[DFT (PBE)] CuTe2Cl, 2D sheet: ionization potential (IP) = 5.15 eV
[PBE+D3] BaSn3O4, 2D sheet, on the lattice of PbSn3O4 (remark: doubtful): ionization potential (IP) = 4.99 eV
[LAK] InSbSeTe2, 2D sheet, on the lattice of BiSbSeTe2 (remark: doubtful): ionization potential (IP) = 5.72 eV
[DFT (PBEsol)] Bi4S3Te3, 2D sheet, +3% uniaxial strain in its plane, at right angles to a shortest lattice vector (remark: doubtful): ionization potential (IP) = 5.36 eV
[DFT (PBE)] SnO, sheet: ionization potential (IP) = 5.36 eV
[HSE06@PBE] germanium monoselenide, 2D sheet, -0.8% biaxial strain in its plane: ionization potential (IP) = 4.24 eV
[DFT (PBEsol)] nickel dichloride, 2D sheet: ionization potential (IP) = 6.29 eV
[rSCAN] SnGeSeTe, 2D sheet, -0.8% uniaxial strain in its plane, at right angles to a shortest lattice vector (remark: doubtful): ionization potential (IP) = 4.00 eV
[HSE06@PBE] antimony tritelluride, 2D sheet: ionization potential (IP) = 5.19 eV
[DFT (PBE)] Sb4SeTe5, 2D sheet, +0.5% biaxial strain in its plane: ionization potential (IP) = 5.00 eV
[DFT-LDA] Pb2SSe, 2D sheet, +4% uniaxial strain along a shortest lattice vector, other dimensions held (remark: doubtful): ionization potential (IP) = 4.73 eV
[r2SCAN meta-GGA] cupric fluoride, 2D sheet: ionization potential (IP) = 8.07 eV
[r2SCAN meta-GGA] titanium(III) bromide, 2D sheet, +1.5% uniaxial strain along a shortest lattice vector, other dimensions held: ionization potential (IP) = 5.21 eV
[DFT (PBE)] Ga3TeS2, 2D sheet, +3% uniaxial strain in its plane, at right angles to a shortest lattice vector, other dimensions held: ionization potential (IP) = 5.66 eV
[HSE06 hybrid DFT] Ge4P2BrCl, 2D sheet, +6% uniaxial strain in its plane, at right angles to a shortest lattice vector (remark: doubtful): ionization potential (IP) = 5.72 eV
[PBEsol+U] NiIBr, 2D sheet, +4% biaxial strain in its plane (remark: doubtful): ionization potential (IP) = 5.81 eV
[DFT (PBEsol)] BiSbSe3, 2D sheet, +1% biaxial strain in its plane: ionization potential (IP) = 5.68 eV
[HSE06 hybrid DFT] SnSb2Te4, 2D sheet, -1.2% biaxial strain in its plane: ionization potential (IP) = 4.93 eV
[DFT (PBEsol)] WMoSe4, 2D sheet, on the lattice of WMoS4: ionization potential (IP) = 5.12 eV
[revPBE] BiCl3, sheet, +1.6% uniaxial strain in its plane, at right angles to a shortest lattice vector: ionization potential (IP) = 7.74 eV
[HSE06 hybrid DFT] SnSSe, 2D sheet (remark: doubtful): ionization potential (IP) = 6.94 eV
[revPBE] hafnium(IV) selenide, 2D sheet: ionization potential (IP) = 5.57 eV
[DFT (PBE)] Al2SeS, 2D sheet, on the lattice of Ga2SeS: ionization potential (IP) = 5.96 eV
[DFT (PBE)] bismuth iodide, 2D sheet: ionization potential (IP) = 6.60 eV